Formula, Symmetry, Case, Theory, Result, experimental value
In5As4Sb, I-4m2, "+2.4% uniaxial strain along [001], other dimensions held", SOGGA, lowest optical-branch frequency at the BZ center (negative for an imaginary mode) 34.43 cm^-1, -
PdAuSn, F-43m, -, r²SCAN, mean density of states in a window of roughly ±0.2 eV centred on E_F 0.450 states/eV per atom; average Fermi velocity 9.781 10⁵ m/s; orientationally averaged unscreened plasma frequency 7.443 eV; ρ_0λ averaged over transport directions 8.789 10⁻¹⁶ Ω m², -
Mn (manganese metal), R-3m, +2% biaxial strain in the (0001) plane, HSE06, calculated electronic band gap 0.0 eV, "unstrained Mn (β, P4132): band gap 0 eV (metallic, no gap)"
SnSi7, P-4m2, +1% biaxial strain in the (001) plane, PBEsol, strain energy per atom 1.904 meV per atom; mean biaxial stress (tension positive) 1.435 GPa, -